{"compound": "InGaZnO4 in the amorphous phase", "system": "O atom (bonded to 1 In, 1 Ga and 2 Zn; 2.80 Å from the defect) at an O vacancy holding two H (charge +2; as one H on metal and a hydroxyl; the missing O was bonded to 3 In and 1 Zn; nearest metals In at 2.0 Å, In at 2.3 Å, In at 2.4 Å, Zn at 2.4 Å and Zn at 3.0 Å)", "method": "DFT (r2SCAN)", "remark": "such values missed their lab check; a learned potential made the glass", "¹⁷O QCC (C_Q) [MHz]": 3.24, "quadrupolar asymmetry parameter ηQ": 0.62}